We ran optB88-vdW+SOC on hexagonal Ba1 Mo1 Se3 in P63/mmc, #194 and found that its largest on-site spin moment is 1.176 μ_B and its largest magnitude of the atomic orbital moment μL is 0.037 μ_B.

We ran WC on trigonal Ce2 S2 Te1 in P-3m1, #164 (with the lattice vectors of Lu2S2Te) and found that its largest on-site spin moment is 0.854 μ_B.